clean Cu(111) surface, reaction Hf(NMe2)4 → C8H23HfN4* + H* (by C-H scission; Hf(NMe2)4 = tetrakis(dimethylamido)hafnium) at a full inhibitor layer of hexafluoroacetylacetone (enol) (bound by Hhfac → C5HO2F6* + ½ H2; 2.7 per nm²), less one molecule per cell,, 1.48 nm² supercell by rev-vdW-DF2//r²SCAN+rVV10 (remark: not checked against measurements; an unconfirmed saddle; the inhibitors move aside, over an unknown barrier) → transition-state energy (relative to the separated reactants) -0.36 eV, activation barrier (from the adsorbed state) 0.50 eV
amorphous Al2O3 with 7.2 OH per 100 Å² of surface, reaction O-H* + MoO2Cl2 → O-MoO2Cl* + HCl at a full inhibitor layer of butanoic acid (bound by nPrCOOH + OH* → C4H7O2* + H2O; 4.5 per nm²), A = 1.11 nm², P = 10 Pa by transition-state theory on r²SCAN+rVV10 (remark: not checked against measurements; from a constrained structure, not a true saddle; one patch of a glass that a learned potential made; the constraint may raise the top; the slab has a lower form; the true top may be higher; with estimated vibrations) → log10 of the net rate per site in s⁻¹, ignoring competing reactions (250 °C) -17.5, log10 of the net rate per site in s⁻¹, ignoring competing reactions (400 °C) -13.7, log10 of the net rate per site in s⁻¹, ignoring competing reactions (550 °C) -11.2
cadmium sulfide (F-43m, No. 216), (111) coherent twin boundary, ortho-twin by LDA on r²SCAN geometries → step in an electron's potential energy across the fault (going towards the cation face) 0.030 eV
amorphous SiO2 with 4.1 OH per nm², Si atom (in H8NSi3; bonded to 3 H and N; one of 2 alike) of the adsorbed product of the step O-H* + SiH3(NSi2H6) → O-SiH2(NSi2H6)* + H2, coverage 0.69 per nm² by HSE06 ΔSCF on r²SCAN+rVV10 geometries (remark: not checked against measurements; one small patch, and a learned potential made the glass; the surface is metastable, as it has a lower form; the product may have lower forms) → core-level Si 2p3/2 binding-energy shift (relative to Si bonded to 3 H and N in gaseous SiH3(NSi2H6)) -0.50 eV
clean Si0.25Ge0.75(001)-(2×1) surface, pseudomorphically strained to Si (−3.0% strain), reaction SiH3CH3(g) → SiH2CH3* + H* (dissociative adsorption) at the two atoms of one dimer (bare Si and bare Si), 2.36 nm² surface cell by r²SCAN+rVV10 (remark: not checked against measurements; one random arrangement of the alloy) → adsorption energy before reaction (negative if bound) -0.52 eV, reaction energy (from the separated reactants to the product) -2.26 eV
amorphous In-Ga-Zn oxide (In:Ga:Zn = 1:1:2), Zn atom (bonded to 4 O at 1.95 to 2.06 Å), defect-free, quenched sample 4 by LAK on r²SCAN geometries (remark: such values missed their lab check; a learned potential made the glass) → quadrupole coupling C_Q of ⁶⁷Zn -12.9 MHz
the gas-phase reaction ScCl3(PH3) → ScCl3 + PH3 by r²SCAN-D4//PBE0-D3(BJ) (remark: not checked against measurements) → bond dissociation enthalpy at 298 K 88.9 kJ/mol
the gas-phase oxidative addition IrCl(CO)3 + NH3 → IrH(NH2)Cl(CO)3 by ωB97X-D3(BJ) → N-H distance (broken bond, in the product) 2.56 Å, N-H Mayer bond order (broken bond, in the product) 0.00, Ir-N distance (new bond in the product) 2.06 Å, Ir-N Mayer bond order (new bond in the product) 0.82, Ir-H distance (new bond in the product) 1.59 Å, Ir-H Mayer bond order (new bond in the product) 0.79